Simulation summary

With B3LYP-D4/C-PCM with no outer waters, we obtain for aqueous [Ni(C6H5O)(H2O)5]⁺ (octahedral, triplet, ligand bound by 1 phenolic O; ligand, in any protonation state: phenolate) a bond length from Ni to the ligand's phenolic O of 2.002 Å, a r_min(Ni–O_water) of 2.109 Å and a largest Ni–Ow bond distance of 2.114 Å.
With r2SCAN+rVV10, we obtain for Ti(OMe)4 adsorbed on bare anatase TiO2(101) (intact molecule, surface coverage 0.86 nm^-2) a net atoms-in-molecules (Bader) charge on the adsorbate of 0.14 e and an adsorption-induced vacuum level shift of -0.87 eV.
Calculations on an O atom (bonded to 1 In, 2 Ga and 1 Zn at 1.91 to 2.42 Å) in amorphous InGaZnO4 (cooled at 270 K/ps) (defect-free, quenched sample 7) with LAK on r2SCAN geometries (remark: such values missed their lab check; a learned potential made the glass) yield a ¹⁷O NMR quadrupolar coupling parameter C_Q of -2.50 MHz.
Calculations on hexagonal Laves phase MgIr2 (r2SCAN-relaxed structure) with hybrid DFT (HSE06) yield a specific Sharvin conductance, (0001) plane of 0.582 ×10¹⁵ S/m², a specific Sharvin conductance, (10-10) plane of 0.721 ×10¹⁵ S/m², a specific Sharvin conductance, (11-20) plane of 0.727 ×10¹⁵ S/m² and a specific Sharvin conductance, (10-11) plane of 0.728 ×10¹⁵ S/m².
Calculations on rhodium at the silicon position (Rh_Si) in beta-SiC with r2SCAN with HSE06 band edges + a polaron self-interaction correction (remark: such peaks were too low in GaN) yield a peak emission energy Eem for hole capture at charge 0 (if radiative) of 1.25 eV.
With optB88-vdW//rev-vdW-DF2, we obtain for CHOH* dissociation to CH* + OH* over the Ru/Si-terminated CsCl-type RuSi(110) slab (remark: the same calculation in rev-vdW-DF2 missed its lab check) a transition-state energy relative to the adsorbed reactant of 0.71 eV.
Calculations on Al-for-Ti substitution in amorphous TiSi (averaged over sites) with DFT (r2SCAN) (remark: not checked against measurements; a learned potential made the glass; some hops differ from the host atom's; sites were chosen for an easy hop of the host's atom) yield an attractive interaction energy with a neighbouring Ti vacancy (negative if repulsive) of -0.09 eV.
Calculations on the V_C–H complex in V2AlC [P63/mmc] (H neighboring 6 V, incl. C vacancy formation, μ_H from H2(g), μ_C from pure C) with DFT (r2SCAN) (remark: not checked against measurements) yield a dissolution energy neglecting zero-point vibrations of 1.76 eV and an E_sol (with ZPE) of 1.80 eV.
Calculations on the fifth transition state in the aqueous cleavage of the Si-N bond of SiF3-NHSiH3 (a cluster model of silicon nitride) by F⁻ with NH4⁺ (3 further explicit waters, etchant at 1 mol/L, its parts already together, associative path; at this point: Si-N breaks) with B3LYP-D4/C-PCM yield a distance between the central Si and the leaving N of 3.158 Å and an imaginary-mode frequency νi (magnitude) of 62 cm^-1.
Calculations on Be-substituted rocksalt MgO (2 Be_Mg per 16-f.u. cell) (one quasi-random cell, (111) film clamped to the lattice of VN, space group P1, pseudocubic axes a ≤ b ≤ c) with DFT (LDA) (remark: the same calculation in PBEsol on the r2SCAN+rVV10 structure missed its lab check) yield an a-axis high-frequency permittivity ε∞ of 3.14, a clamped-ion permittivity along the b axis of 3.12 and an optical dielectric constant along the c axis of 3.12.
With DFT (r2SCAN), we obtain for interstitial oxygen at the coincidence boundary between the (110) face of tetragonal MoSi2 and the N-terminated TiN(111) surface (one impurity atom per 0.71 nm², near-coincidence match of 4:9 surface cells, in-plane rotation 0.1°, misfit accommodated by straining TiN 0.9% and 0.6%) (remark: this method missed its lab check; an idealized interface, with no sites tried inside the TiN; the fracture surfaces are metastable) a Rice-Wang change in cleavage work per impurity atom (negative when embrittling), impurity left on the TiN side of the cleaved interface of 1.73 eV and a solute effect on work of separation, ΔW_sep per unit area, solute on the TiN cleavage surface of 0.39 J/m^2.
With r2SCAN-D4//rev-vdW-DF2, we obtain for the Co(acac)3 crystal (molecular solid, space group: P21/c, formula units per primitive cell: 4) (remark: the same calculation in rev-vdW-DF2 missed its lab check on differences between like compounds) an energy of sublimation in the static-lattice approximation of 135.8 kJ/mol, an enthalpy change on sublimation at 298 K of 129.1 kJ/mol and a ΔE_disp (D4 part of the static sublimation energy) of 80.4 kJ/mol.
With transition-state theory on rev-vdW-DF2//r2SCAN+rVV10, we obtain for HfCl4 adsorbed on a full inhibitor layer of bis(dimethylamino)dimethylsilane (bound by SiMe2(NMe2)2 → SiC6H17N2* + ½ H2; 2.0 per nm²), less one molecule per cell, on bare Mo(110) (1.54 nm² cell, gas at 10 Pa) (remark: not checked against measurements; with estimated vibrations) a log10 θ_mol,eq (fractional, non-reactive) at 250 °C of 0.0.
Calculations on CHNH* → HCN* + H* on Ru(10-15) with optB88-vdW//rev-vdW-DF2 (remark: the same calculation in rev-vdW-DF2 missed its lab check) yield a transition-state energy relative to the adsorbed reactant of 1.04 eV.
Calculations on interstitial tungsten (W_i) in zinc-blende Ge0.5Si0.5 (ordered host, 1×10²⁰ defects per cm³ in charge state 0) with HSE06 (partly with r2SCAN force constants) + T-matrix and Boltzmann transport (remark: the same calculation in r2SCAN missed its lab check; from a small supercell, whose images affect the defect strongly; the real, disordered material conducts heat much less well) yield a defect contribution to the mean phonon scattering rate at 0.5 THz of 0.071 ns⁻¹, a defect contribution to the mean phonon scattering rate at 1 THz of 1.3 ns⁻¹, a defect contribution to the mean phonon scattering rate at 1.5 THz of 9.0 ns⁻¹, a defect contribution to the mean phonon scattering rate at 2 THz of 45 ns⁻¹, a defect contribution to the mean phonon scattering rate at 3 THz of 150 ns⁻¹ and a defect contribution to the mean phonon scattering rate at 4 THz of 140 ns⁻¹.
With scalar-relativistic r2SCAN, we obtain for an isolated neutral Ge–Pb atom pair (energetically most favorable electronic state identified) an ε_HOMO(R = 2.4 Å) of -4.60 eV.
Calculations on RhSi(2 0 1) [Pnma] (outer planes as cut: Rh/Rh/Si/Si at depths of 0.0/0.2/0.3/1.2 Å, axes: 5.6 × 3.1 × 6.4 Å) with r2SCAN+rVV10//rev-vdW-DF2 (remark: not checked against measurements) yield a γ_surf (at mid-range chemical potentials) of 2.96 J/m^2.
With RPBE//rev-vdW-DF2, we obtain for *CH3CH2CH2CH2 → *CH3CH2CH2CH + *H on Mo3Si(110) (Si-terminated) (remark: not checked against measurements) a ΔE of reaction with adsorbates at infinite separation of 0.86 eV.
Calculations on CF adsorbed on the clean Rh(111) surface (intact molecule, surface coverage 1.01 nm^-2) with r2SCAN+rVV10 yield a net atoms-in-molecules (Bader) charge on the adsorbate of -0.31 e, a ΔΦ_ads of 0.10 eV and a magnitude of the net Hirshfeld spin moment on the adsorbate of 0.00 Bohr magnetons.
Calculations on the etch step *CuI + *I → CuI2(g) (the Cu is an adatom, and takes I from the terrace) on Cu(100) with a terrace I density of 1.0 per nm² (1.01 nm² slab cell) with r2SCAN+rVV10 (remark: not checked against measurements; a higher saddle may lie on the way) yield a reaction barrier of 0.16 eV and a reverse barrier from the adsorbed products of 0.10 eV.
With optB88-vdW//r2SCAN+rVV10, we obtain for the reaction N-H* + Si(nPr)Cl3 → N-Si(nPr)Cl2* + HCl (Si(nPr)Cl3 = trichloro(propyl)silane) on a-Si3N4 slab terminated by NH2 (4.3 nm⁻²) and NH (4.3 nm⁻²) (in-plane cell area 1.16 nm²) (remark: not checked against measurements; its edge-sharing tetrahedra may be unusually reactive; one patch of a glass that a learned potential made; the slab has a lower form) an energy change of reaction from isolated reactants to adsorbed products of -0.48 eV, an overall energy change of reaction from isolated reactants to isolated products of -0.17 eV and a reaction energy for desorption of the gaseous product of 0.32 eV.
Calculations on a surface Hf atom (bonded to 6 O, and to F of the adsorbate; 1.0 Å below the adsorbate-free surface's top heavy atom; one of 2 alike) beside the adsorbed product of the step MoF6 → MoF5* + F* on bare monoclinic HfO2(-111) (coverage 0.76 per nm²) with PBEsol ΔSCF on r2SCAN+rVV10 geometries (remark: its lab check passed, but had no case like this; the product may have lower forms; less sure for a transition metal in a compound) yield an EB(Hf 4f7/2) − EB(substrate Hf 4f7/2) of 0.43 eV.
Calculations on the reaction Si-O + NH3 → Si-NH2 + H-O of one molecule with one Si-O bond in MgSiO3 in the amorphous state (at one 1.65 Å bond picked for a low transition state, with the attacked Si bonded to 4 O, and the leaving O to 1 Si and 2 Mg at angles of 93° and 113° to the bond, at the transition state) with r2SCAN+rVV10 (remark: a learned potential made the glass; other bonds change too; the highest of 2 saddles) yield a Bader charge on Si at the site of attack of 3.18 e, a net Bader charge on the departing O of -1.42 e, a partial charge (Bader) on the molecule's N of -1.62 e and a Bader charge of the transferred hydrogen of 0.60 e.
Calculations on an O atom (bonded to 3 Ga; 3.35 Å from the defect) at interstitial H (charge +1; as a hydroxyl; nearest metals Ga at 2.5 Å, Ga at 2.5 Å, Ga at 2.7 Å, Ga at 2.8 Å and Ga at 3.1 Å) in amorphous In-Ga oxide (In:Ga = 1:5) with HSE06 on r2SCAN geometries (remark: such values missed their lab check; a learned potential made the glass) yield a ¹⁷O NMR quadrupolar coupling parameter C_Q of 4.70 MHz.